Simulation summary

| formula | system | functional | remark | result |
|---|---|---|---|---|
| the gas-phase protolysis RuF5 + CH3CH2OH → Ru(CH3CH2O)F4 + HF | - | transition-state theory with Eckart tunneling on r2SCAN-D4//ωB97X-D3(BJ) | the same calculation in ωB97M-V missed its lab check on rates; in ωB97M-V at 300 °C it's limited by collisions, so only an upper bound; overstated, as the saddle lies below the reactants | log₁₀[k_∞(100 °C)/(cm³ molec⁻¹ s⁻¹)] -9.4; log₁₀[k_∞(200 °C)/(cm³ molec⁻¹ s⁻¹)] -9.4; log₁₀[k_∞(300 °C)/(cm³ molec⁻¹ s⁻¹)] -9.3; log₁₀[k_∞(400 °C)/(cm³ molec⁻¹ s⁻¹)] -9.3 |
| gas-phase protolysis Pt(CH3)3Cp + HBr → Pt(CH3)2CpBr + CH4 | - | transition-state theory with Eckart tunneling on r2SCAN-D4//ωB97X-D3(BJ) | the same calculation in ωB97M-V missed its lab check on rates | log₁₀[k_∞(100 °C)/(cm³ molec⁻¹ s⁻¹)] -27.0; log₁₀[k_∞(200 °C)/(cm³ molec⁻¹ s⁻¹)] -24.2; log₁₀[k_∞(300 °C)/(cm³ molec⁻¹ s⁻¹)] -22.4; log₁₀[k_∞(400 °C)/(cm³ molec⁻¹ s⁻¹)] -21.1 |
| ZrF₃I + HI → ZrF₂I₂ + HF (gas-phase protonolysis) | - | transition-state theory with Eckart tunneling on PBE0-D3(BJ)//ωB97X-D3(BJ) | the same calculation in ωB97M-V missed its lab check on rates | log₁₀[k_∞(100 °C)/(cm³ molec⁻¹ s⁻¹)] -17.3; log₁₀[k_∞(200 °C)/(cm³ molec⁻¹ s⁻¹)] -16.4; log₁₀[k_∞(300 °C)/(cm³ molec⁻¹ s⁻¹)] -15.8; log₁₀[k_∞(400 °C)/(cm³ molec⁻¹ s⁻¹)] -15.4 |
| metathesis reaction MoF₆ + Ga(CH₃)₃ → Mo(CH₃)F₅ + Ga(CH₃)₂F in the gas phase | - | transition-state theory with Eckart tunneling on r2SCAN-D4//ωB97X-D3(BJ) (ωB97X-V for some structures) | not checked against measurements | log₁₀[k_∞(100 °C)/(cm³ molec⁻¹ s⁻¹)] -18.2; log₁₀[k_∞(200 °C)/(cm³ molec⁻¹ s⁻¹)] -17.5; log₁₀[k_∞(300 °C)/(cm³ molec⁻¹ s⁻¹)] -17.0; log₁₀[k_∞(400 °C)/(cm³ molec⁻¹ s⁻¹)] -16.7 |
| ligand swap between SiH[N(CH₃)₂]3 and SiH₂Cl₂ in the gas phase, forming SiHCl[N(CH₃)₂]2 + SiH₂ClN(CH₃)₂ | - | transition-state theory with Eckart tunneling on PW6B95-D3(BJ)//ωB97X-D3(BJ) | not checked against measurements; part of the path wasn't followed, so the barrier may be higher | log₁₀[k_∞(100 °C)/(cm³ molec⁻¹ s⁻¹)] -21.6; log₁₀[k_∞(200 °C)/(cm³ molec⁻¹ s⁻¹)] -20.5; log₁₀[k_∞(300 °C)/(cm³ molec⁻¹ s⁻¹)] -19.7; log₁₀[k_∞(400 °C)/(cm³ molec⁻¹ s⁻¹)] -19.1 |
| metathesis reaction Al(CH₃)₂Cl + SiH₂I₂ → Al(CH₃)₂I + SiH₂ClI in the gas phase | - | transition-state theory with Eckart tunneling on PW6B95-D3(BJ)//ωB97X-D3(BJ) | not checked against measurements | log₁₀[k_∞(100 °C)/(cm³ molec⁻¹ s⁻¹)] -20.5; log₁₀[k_∞(200 °C)/(cm³ molec⁻¹ s⁻¹)] -19.4; log₁₀[k_∞(300 °C)/(cm³ molec⁻¹ s⁻¹)] -18.7; log₁₀[k_∞(400 °C)/(cm³ molec⁻¹ s⁻¹)] -18.1 |
| the gas-phase reaction MoCp2 + Si(OOH)(OSiH3)3 → MoH(OOSi(OSiH3)3)Cp2 | second reactant: a molecular model of a hydroperoxide; surface modeled: silica | transition-state theory with Eckart tunneling on PBE0-D3(BJ)//ωB97X-D3(BJ) | not checked against measurements; needs a change of spin, so may be far slower; another path, which needs no crossing of spins, may set the rate | base-10 logarithm of the bimolecular rate constant in cm³ molecule⁻¹ s⁻¹ for the singlet path at 100 °C in the high-pressure limit -19.6; base-10 logarithm of the bimolecular rate constant in cm³ molecule⁻¹ s⁻¹ for the singlet path at 200 °C in the high-pressure limit -19.2; base-10 logarithm of the bimolecular rate constant in cm³ molecule⁻¹ s⁻¹ for the singlet path at 300 °C in the high-pressure limit -18.9; base-10 logarithm of the bimolecular rate constant in cm³ molecule⁻¹ s⁻¹ for the singlet path at 400 °C in the high-pressure limit -18.7 |
| metathesis reaction MoCl₄ + GeH₄ → MoHCl₃ + GeH₃Cl in the gas phase | - | transition-state theory with Eckart tunneling on PBE0-D3(BJ)//ωB97X-D3(BJ) | not checked against measurements | log₁₀[k_∞(100 °C)/(cm³ molec⁻¹ s⁻¹)] -27.1; log₁₀[k_∞(200 °C)/(cm³ molec⁻¹ s⁻¹)] -24.1; log₁₀[k_∞(300 °C)/(cm³ molec⁻¹ s⁻¹)] -22.1; log₁₀[k_∞(400 °C)/(cm³ molec⁻¹ s⁻¹)] -20.6 |